antipolar orthorhombic (Pbca) ZrO2 with Sc on 6.25% of the cation sites and H on 3.12% of the anion sites, stress-free, one quasi-random Zr30Sc2O62H2 cell; r2SCAN+rVV10; ECN of H: 3.0; average bond length of H: 2.195 Å